Task: estimate the RPBE on rescaled r²SCAN geometries result for (111) cleavage with H occupying interstitial sites on the fracture plane in aluminum (Al) (Fm-3m) (4.84 H per nm² or 1 per 3 primitive cells of the plane, neutral cell, cut between atomic planes 2.30 Å apart) (remark: not checked against measurements).
Answer: W_sep(with H) − W_sep(pure) per H atom for rigid cleavage -0.46 eV, maximum traction under rigid separation (estimated at the r2SCAN peak-traction opening) 8.69 GPa and relative change in cohesive strength vs. the pure crystal (estimated at the r2SCAN peak-stress separation) -20.4 %

Q: What does DFT (r2SCAN) give for (111) cleavage with H occupying interstitial sites on the fracture plane in iridium (Ir) (Fm-3m) (3.91 H per nm² or 1 per 4 primitive cells of the plane, neutral cell, cut between atomic planes 2.22 Å apart) (remark: not checked against measurements)?
A: The W_sep(with H) − W_sep(pure) per H atom for rigid cleavage is -1.40 eV, the theoretical cohesive strength for rigid-block separation is 36.3 GPa and the relative change in peak traction with respect to the pure crystal is -14.5 %.

Task: estimate the DFT (r2SCAN) result for (01-12) cleavage with H occupying interstitial sites on the fracture plane in alumina (Al2O3) (R-3c) (corundum-type structure, 8.2 H per nm² or 2 per primitive cell of the plane, neutral cell, cut between atomic planes 1.35 Å apart, with O outermost on both sides) (remark: not checked against measurements).
Answer: W_sep(with H) − W_sep(pure) per H atom for rigid cleavage -0.89 eV, theoretical cohesive strength for rigid-block separation 33.6 GPa and relative change in peak traction with respect to the pure crystal -22.0 %